We ran r2SCAN+rVV10 on H2 adsorbed on a full inhibitor layer of butylphosphonic acid (bound by BuPO3H2 + OH* → PC4H10O3* + H2O; 3.4 per nm²) on OH-terminated amorphous SiO2 (4.1 OH nm⁻²) (surface cell area 1.45 nm²) (remark: one patch of a glass that a learned potential made; the slab has a lower form) and found that its shortest H–H distance between the molecule and the surface is 2.10 Å and its net molecular charge in the adsorbed state (Bader partitioning) is 0.01 e.

We ran r2SCAN+rVV10 on H2 adsorbed on β-Si3N4(0001) with 6.0 OH and 6.0 NH per nm², carrying the product of Mo(CO)6 → Mo(CO)5* + CO (surface cell area 1.50 nm²) (remark: the slab has a lower form) and found that its shortest H–H distance between the molecule and the surface is 2.44 Å and its net molecular charge in the adsorbed state (Bader partitioning) is 0.01 e.